Calculated properties

Compound, System, Functional, Remark, ¹⁷O quadrupole coupling C_Q (eQV_zz/h) [MHz]
low-density amorphous InGaZnO4 (5.24 g/cm³), "O atom (bonded to 1 In, 1 Ga and 1 Zn at 1.83 to 2.13 Å), defect-free, melt-quenched sample 6", HSE06 on r2SCAN geometries, such values missed their lab check; a learned potential made the glass, 5.28